Formula  Space group  System  Method  Computed band gap [eV]
monoclinic Ni₂ZnSn₃Pb intermetallic  Cm, No. 8  -  HISS  0.00
TaMoB  -  (001) film, about 8 Å thick (on the ordered crystal's own axes)  HSE06  0.00